C6H18I2N2 (P2_1/c) by r²SCAN with spin–orbit coupling => Eg (r2SCAN+SOC) 4.71 eV
RbSrCl3 (Pnma) by r²SCAN with spin–orbit coupling => Eg (r2SCAN+SOC) 6.13 eV